First-principles data

A Rh atom occupying a Hf lattice site (Rh_Hf) in monoclinic hafnium(IV) oxide (net spin 1 μB at charge -2 and 0 μB at charge -3, in a metastable form at charge -3) was studied in r2SCAN, where its offset ΔQ of the potential energy curve minima for charge states -2 and -3 equals 7.47 amu^½ Å and its largest shift in atomic position between the relaxed -2 and -3 charge states equals 0.95 Å.